crystal & space group & method & bulk modulus [GPa] \\
\hline
Ti$_{3}$RuCN & #44 & MACE-MPA-0 (machine-learned potential) & 170 \\
ZrTaAu8 & Cmmm & PBEsol & 170 \\
MgScHf & #156 & PBEsol & 63 \\
AgGa$_{3}$As$_{2}$Se$_{2}$ & #115 & PBEsol & 64 \\
ZrVRu$_{2}$ & #123 & PBEsol & 225 \\
orthorhombic Mg2PbGeN4 & Pmn21 & PET-OMat-S (machine-learned potential) & 118 \\
TaV$_{3}$Mo$_{4}$ & #47 & PET-OMat-S (machine-learned potential) & 217 \\
MgLu$_{2}$O$_{4}$ & #227 & PET-OMat-S+D3(BJ) (machine-learned potential) & 133 \\
Ba$_{2}$Ag & #164 & PBEsol & 11 \\
Ba$_{2}$ZnCd$_{3}$Al$_{2}$Si$_{2}$ & #5 & PBEsol & 57 \\
ScPd$_{4}$InGa$_{2}$ & #123 & MACE-MPA-0 (machine-learned potential) & 123 \\
ordered Al$_{0.5}$In$_{0.5}$F$_{2}$ & #15 & PET-MAD-S 1.6 (machine-learned potential) & 45 \\